[HSE] Ba2Au3Ga in Pmm2 (remark: without LO-TO splitting): highest zone-center phonon frequency = 169 cm-1